Crystal	Space group	Case	Theory	Remark	Surface energy γ [J/m2]
tetragonal Ag₂Zr (100)	I4/mmm	7.0 Å film	r2SCAN+SOC	-	1.72
tetragonal InY₂La (100)	I4̄m2	9.5 Å film	rMS-RPBEl	doubtful: it includes the strain energy of another functional's geometry	0.83
Pt2NiCuAl6	Cm	(010) surface, 6.2 Å film	HSE06 hybrid DFT	doubtful: it includes the strain energy of another functional's geometry	1.55
tetragonal Al₂BaTe₄ (101)	P4/nbm	13.1 Å film	DFT (PBEsol)	-	0.49
tetragonal ZnAg₂La₃ (110)	P4/mmm	7.9 Å film	r2SCAN meta-GGA	-	0.87
SnZrBr6	R-3	(11-20) surface, 6.8 Å film	DFT (PBEsol)	-	0.16
Ti3VC3	Cmcm	(001) surface, 10.8 Å film	PET-MAD-S 1.6 (machine-learned potential)	-	1.92
orthorhombic AuRbSe (100)	Cmcm	13.5 Å film	PET-MAD-S 1.6 (machine-learned potential)	-	0.21
tetragonal In₂PdZr (110)	P4/mmm	9.1 Å film	HSE06 hybrid DFT	doubtful: it includes the strain energy of another functional's geometry	1.23
tetragonal Nb₂ZrN (100)	P4/nmm	4.9 Å film	DFT (PBEsol)	-	2.50
orthorhombic AgSbS₂ (silver antimony sulfide)	Pnma	(100) surface, 15.4 Å film	r2SCAN+SOC	doubtful: it includes the strain energy of another functional's geometry	0.38
CrRu2	C2/m	(100) surface, 9.3 Å film	DFT (PBEsol)	-	3.09
trigonal Ge₃Si₂C (112̄0)	P3m1	7.3 Å film	DFT (PBEsol)	-	0.60
HgZnO2	R-3m	(11-20) surface, 4.8 Å film	SevenNet-0+D3(BJ) (machine-learned potential)	-	0.61
tetragonal Cu₃Ag₇ (110)	P4mm	6.0 Å film	PET-OMAD-S (machine-learned potential)	-	1.28
tetragonal SnInZn₂Ba (100)	P4/nmm	4.6 Å film	r2SCAN+SOC	-	0.74
cubic AlNiRhMn (110)	F4̄3m	8.3 Å film	PET-OMat-S (machine-learned potential)	-	1.79
tetragonal Mg₂GeSe₄ (101)	I4̄2m	15.7 Å film	WC	doubtful: it includes the strain energy of another functional's geometry	0.30
Cu2InSe2S	Cc	(010) surface, 17.6 Å film	HSE12s	doubtful: it includes the strain energy of another functional's geometry	0.46
tetragonal Al₅AgTi₄ (110)	P4/mmm	4.0 Å film	r2SCAN+D3(BJ)	-	1.94
monoclinic ordered In₀.₅Ga₀.₅P (010)	Cm	4.0 Å film	PBEsol+D3(BJ)	doubtful: it includes the strain energy of another functional's geometry	0.86
CdSnCl6	R-3	(10-10) surface, 9.0 Å film	MACE-MPA-0 (machine-learned potential)	-	0.04
tetragonal V₃B₂ (100)	P4/mbm	5.7 Å film	DFT-LDA	doubtful: it includes the strain energy of another functional's geometry	4.48
orthorhombic InAgSr₃ (001)	Cmcm	11.3 Å film	r2SCAN+D3(BJ)-ATM	-	0.59
ZrNiAl-type SnPdLa (101̄0)	-	13.1 Å film	r2SCAN+SOC	-	1.12
rhombohedral Cu₂MgBa (112̄0)	R3̄m	6.8 Å film	r2SCAN+SOC	-	0.72
orthorhombic RhAs (rhodium monoarsenide)	Pnma	(100) surface, 11.2 Å film	r2SCAN meta-GGA	-	1.61
monoclinic FrSeO₂F (010)	P2₁/m	9.9 Å film	r2SCAN meta-GGA	-	0.20
corundum-type gallium oxide (0001)	-	4.5 Å film	r2SCAN meta-GGA	-	1.34
tetragonal Zn₂Hf₃ (101)	P4/mmm	9.5 Å film	r2SCAN meta-GGA	-	2.04
rhombohedral Sc₂N (112̄0)	R3̄m	9.6 Å film	DFT-LDA	doubtful: it includes the strain energy of another functional's geometry	1.93
tetragonal In₃HfSc₂ (101)	P4/mmm	9.2 Å film	DFT (PBEsol)	-	1.44